Calculated properties

1. 4H-silicon carbide (space group #186), vacancy–Al defect pair (v_C–Al_Si), 4H, q = -2, Cs symmetry: RPBE at r2SCAN's lattice ⟨d(Al–C)⟩ over 3 C neighbors of the defect Al 2.060 Å